Computed values

| crystal | symmetry | method | modulus of elasticity in shear [GPa] | E-modulus [GPa] |
|---|---|---|---|---|
| Pb2TeO6 | P312, no. 149 | r²SCAN+rVV10 | 37 | 98 |
| Rb2CdZnH2Te2 | P2_1/m, no. 11 | r²SCAN+rVV10 | 8 | 19 |